First-principles data

With r²SCAN, we obtain for La3IrCd3 [R-3, No. 148] a calculated VBM–CBM gap of 0.00 eV.

Calculations on the (11-20) surface of MnPtAl [P63/mmc] (slab: large) with RPBE yield an oxygen adsorption energy calculated with the RPBE functional of -1.217 eV.